Calculated properties

r²SCAN+rVV10 gives BiAlTe2 (space group P-3m1, no. 164) a calculated Eg of 0.00 eV.
hybrid DFT (HSE06) gives anti-Ruddlesden-Popper Ca4Sb2O (space group I4/mmm) a calculated Eg of 1.54 eV.